Computed values

crystal; case; method; remark; d_min(Ta_ads-O_surf) [Å]; d_min(H···Cl) for O-H···Cl hydrogen bonds donated by the surface [Å]; maximum change in Ta–Cl bond length upon adsorption [Å]
TaCl5 adsorbate on non-crystalline Al2O3 with an areal density of 7.2 OH groups per nm²; adsorbed without dissociation, 0.90/nm²; r2SCAN+rVV10; "one small patch, and a learned potential made the glass; the surface is metastable, as it has a lower form; a bond of the surface opens"; 1.84; 1.96; 0.221